First-principles data

| Crystal | Case | Method | Remark | Result |
|---|---|---|---|---|
| P at the symmetric tilt GB in hcp Ru with boundary plane (11-23) and tilt axis [1-100] | replacing Ru, 3.63 solute atoms per nm² | r2SCAN | the solute changed the boundary's structure | shortest P-Ru distance 2.24 Å; Bader charge of the P solute -0.22 e; expansion normal to the boundary, relative to the clean one -0.14 Å |
| P substituting for Ru at the Σ5 (310)[001] symmetric tilt grain boundary in CsCl-type RuAl | 3.55 solute atoms per nm² | r2SCAN | the solute changed the boundary's structure | shortest P-Ru distance 2.26 Å; shortest P-Al distance 2.27 Å; expansion normal to the boundary, relative to the clean one 0.15 Å |